monoclinic HfO2(001) on amorphous SiO2, added Y atom (bonded to 7 O at 2.06 to 2.74 Å; 1.0 Å into the monoclinic HfO2 from the interface) at Y on Hf's site (charge +1; 1.0 Å into the monoclinic HfO2 from the interface) in a stack / PBEsol ΔSCF on HSE06 geometries (remark: atoms' shifts narrowly missed their lab check; one small model of the interface; not converged with the cell's size) / difference of the Y 3d binding energy from that of gaseous YF3 (the solid's counted from the valence band maximum of monoclinic HfO2, and the gas's from the vacuum level) -10.15 eV